Calculated properties

Compound	Case	Functional	Remark	¹⁷O quadrupole coupling constant (C_Q) [MHz]
InGaZnO$_{4}$ (amorphous, quench rate = 3 K/ps)	O atom (bonded to 3 In and 1 Zn; 3.98 Å from the defect) at interstitial H (charge -1; as H on metal; nearest metals In at 1.9 Å, In at 2.0 Å, Ga at 2.7 Å, Ga at 2.8 Å and Zn at 3.0 Å)	LAK on r2SCAN geometries	such values missed their lab check; a learned potential made the glass; usually not the lowest form at this charge	-2.49